DFT results

According to DFT-r2SCAN, TlYO2 (space group R-3m) has a density of 8.00 g/cm³ and a cohesive energy of 5.54 eV/atom.